1. cubic Cu4InSb (F-43m, No. 216), neutral copper-on-indium antisite defect (Cu_In), 24-atom host supercell: LDA calculated E_LUMO − E_HOMO 0.000 eV
2. La2PbTiO6 (R3), P substituting for O (site 1 of 2), 1 in 24: HSE06 calculated E_LUMO − E_HOMO 1.509 eV, total spin moment per cell 1 μB, largest atomic spin magnetic moment 0.312 μB
3. rhombohedral YScN2 (R-3m, No. 166): v2-sregTM calculated E_LUMO − E_HOMO 0.155 eV
4. alpha-cristobalite SiO2 (P41212), Ir substituting for Si, 1 in 8: AM05 calculated E_LUMO − E_HOMO 0.677 eV
5. zinc-blende ZnPo: r2SCAN+D3(BJ)-ATM calculated E_LUMO − E_HOMO 0.187 eV
6. rhombohedral HfSeH2 (R3m, No. 160), neutral hydrogen-site vacancy (V_H) (site 1 of 2), 32-atom host supercell: HSE06 calculated E_LUMO − E_HOMO 0.000 eV
7. tetragonal Li2TlAlSe4 (I-4, No. 82), neutral selenium-on-lithium antisite defect (Se_Li) (site 1 of 2), 40-atom host supercell: PBEsol calculated E_LUMO − E_HOMO 0.000 eV
8. tetragonal Hg7STe6 (I-4m2, No. 119), lithium at the mercury position (Li_Hg) (site 4 of 4), substituted fraction x = 1/14: HSE06 calculated E_LUMO − E_HOMO 0.000 eV
9. monoclinic Ba2SrB2O6 (C2/m, No. 12), neutral boron-site vacancy (V_B), 33-atom host supercell: DD-RSH-CAM calculated E_LUMO − E_HOMO 5.464 eV, total spin moment per cell 3 μB, largest atomic spin magnetic moment 1.082 μB
10. Ba2BO3Br (P-3m1), Ge substituting for B, 1 in 6: evGW@r2SCAN calculated E_LUMO − E_HOMO 3.232 eV
11. tetragonal TaRu2In (P4/mmm, No. 123), tin at the indium position (Sn_In), substituted fraction x = 1/8: r2SCAN calculated E_LUMO − E_HOMO 0.000 eV
12. hexagonal BeHfSi (P63/mmc, No. 194), gallium at the silicon position (Ga_Si), substituted fraction x = 1/24: HSE06 calculated E_LUMO − E_HOMO 0.000 eV
13. CaPbTi2O6 (Amm2), neutral Ti vacancy, 30-atom cell: PBEsol calculated E_LUMO − E_HOMO 0.576 eV
14. Zr2PtS6 (P-3m1), V substituting for Pt, 1 in 4: HSE06+D3(BJ) calculated E_LUMO − E_HOMO 0.000 eV, total spin moment per cell 1 μB, largest atomic spin magnetic moment 1.465 μB
15. rhombohedral ordered ZnS0.125Te0.875 (R3m, No. 160), neutral zinc-site vacancy (V_Zn) (site 5 of 8), 48-atom host supercell: PBEsol calculated E_LUMO − E_HOMO 0.000 eV
16. tetragonal In2PBi (I-42d, No. 122), antimony at the bismuth position (Sb_Bi), substituted fraction x = 1/8: HSE06 (remark: doubtful: the k-points may have missed a band edge, or a crossing of bands) calculated E_LUMO − E_HOMO 0.000 eV
17. Sb2AsS2 (C2/m), Au substituting for Sb (3-fold site), 1 in 12: vdW-DF-cx calculated E_LUMO − E_HOMO 0.016 eV
18. Mn2Cr3GaS8 (R-3m), neutral Cr-on-S antisite (next to 2 Cr, 1 Ga and 1 Mn), 28-atom cell: HSE06 calculated E_LUMO − E_HOMO 0.177 eV, total spin moment per cell 4 μB, largest atomic spin magnetic moment 4.340 μB, calculated maximum gap around the Fermi energy 0.325 eV
19. rhombohedral Ga6N5P (R3, No. 146), neutral gallium-site vacancy (V_Ga) (site 1 of 4), 24-atom host supercell: PBEsol+D3(BJ) calculated E_LUMO − E_HOMO 0.000 eV
20. 3R beta-CuCNS, platinum at the copper position (Pt_Cu), substituted fraction x = 1/8: HSE06 (remark: doubtful: a missing or small moment may come from starting with too little spin, or none) calculated E_LUMO − E_HOMO 0.000 eV
21. monoclinic YSc4AlN6 (Pm, No. 6), neutral nitrogen-site vacancy (V_N) (next to 6 Sc), 24-atom host supercell: AM05 calculated E_LUMO − E_HOMO 0.000 eV
22. rhombohedral In6AlP5Sb2 (R3m, No. 160): HSE06 calculated E_LUMO − E_HOMO 0.192 eV
23. InN, rhodium at the indium position (Rh_In), substituted fraction x = 1/18: HSE06 calculated E_LUMO − E_HOMO 0.000 eV
24. PbSe (P-3m1): r2SCAN calculated E_LUMO − E_HOMO 0.107 eV